First-principles data

[DFT-r2SCAN] Li₆O₆OsRb [R3̄m]: cohesive energy with spin-orbit coupling = 4.36 eV/atom
[DFT-r2SCAN] F₁₂HfNa₆ [P1̄]: cohesive energy with spin-orbit coupling = 4.14 eV/atom
[r2SCAN+rVV10] C₁₈H₁₆N₂PtS₂ [Cc]: cohesive energy with spin-orbit coupling = 5.09 eV/atom
[r2SCAN+rVV10] C₆H₁₆N₂S₄W [P1̄]: cohesive energy with spin-orbit coupling = 4.20 eV/atom
[r2SCAN+rVV10] C₆H₆Cl₂N₂Pt [P2₁/c]: cohesive energy with spin-orbit coupling = 4.77 eV/atom
[r2SCAN+rVV10] HfS₆Zr₂ [C2/m]: cohesive energy with spin-orbit coupling = 5.84 eV/atom
[DFT-r2SCAN] Na2CaOsO6 [P21/c]: cohesive energy with spin-orbit coupling = 4.71 eV/atom
[DFT-r2SCAN] CaO₃Pt [Pnma]: cohesive energy with spin-orbit coupling = 4.91 eV/atom
[DFT-r2SCAN] LaN₃Ta [C2/m]: cohesive energy with spin-orbit coupling = 6.49 eV/atom
[DFT-r2SCAN] platinum pyrophosphate [P1̄]: cohesive energy with spin-orbit coupling = 4.96 eV/atom
[DFT-r2SCAN] Cl₂F₄HfK₂ [C2/m]: cohesive energy with spin-orbit coupling = 4.74 eV/atom
[DFT-r2SCAN] HfNaO₅P [C2/c]: cohesive energy with spin-orbit coupling = 6.05 eV/atom
[DFT-r2SCAN] CaO₆PtY₂ [P2₁/c]: cohesive energy with spin-orbit coupling = 6.03 eV/atom
[DFT-r2SCAN] cubic sodium tantalum oxide: cohesive energy with spin-orbit coupling = 6.29 eV/atom
[DFT-r2SCAN] AlHfRhV [F4̄3m]: cohesive energy with spin-orbit coupling = 5.63 eV/atom
[DFT-r2SCAN] Ir₃Na₃S₈Ti [R3̄m]: cohesive energy with spin-orbit coupling = 4.31 eV/atom
[DFT-r2SCAN] lithium tantalate [R3m]: cohesive energy with spin-orbit coupling = 6.36 eV/atom
[DFT-r2SCAN] PtTiO4 [I41md]: cohesive energy with spin-orbit coupling = 5.50 eV/atom
[DFT-r2SCAN] TiTa3Nb [C2/m]: cohesive energy with spin-orbit coupling = 6.68 eV/atom
[DFT-r2SCAN] HfLi₄O₆Ti [C2]: cohesive energy with spin-orbit coupling = 5.75 eV/atom
[r2SCAN+rVV10] H₆HfLi₂O₆ [R3̄]: cohesive energy with spin-orbit coupling = 4.55 eV/atom
[DFT-r2SCAN] Ca₂O₆Os [P4₂/mnm]: cohesive energy with spin-orbit coupling = 5.28 eV/atom
[DFT-r2SCAN] Cu₂O₄W [P1̄]: cohesive energy with spin-orbit coupling = 5.30 eV/atom
[DFT-r2SCAN] La3Mg2TaO9 [P21/c]: cohesive energy with spin-orbit coupling = 6.67 eV/atom
[DFT-r2SCAN] IrO₄Rb [C2/c]: cohesive energy with spin-orbit coupling = 4.08 eV/atom
[DFT-r2SCAN] RbNa3WO5 [C2/m]: cohesive energy with spin-orbit coupling = 4.73 eV/atom
[r2SCAN+rVV10] Pt(NH3)2(NO2)2 [C2/m]: cohesive energy with spin-orbit coupling = 3.79 eV/atom
[r2SCAN+rVV10] Mn₃PtS₈ [R3̄m]: cohesive energy with spin-orbit coupling = 4.05 eV/atom
[DFT-r2SCAN] F₈HfZn₂ [C2/m]: cohesive energy with spin-orbit coupling = 4.65 eV/atom
[r2SCAN+rVV10] Cl₂HfO₆P₂ [P3̄m1]: cohesive energy with spin-orbit coupling = 5.55 eV/atom
[r2SCAN+rVV10] osmium trichloride [R3̄m]: cohesive energy with spin-orbit coupling = 3.63 eV/atom
[DFT-r2SCAN] Ca₂O₆TaY [Pc]: cohesive energy with spin-orbit coupling = 6.74 eV/atom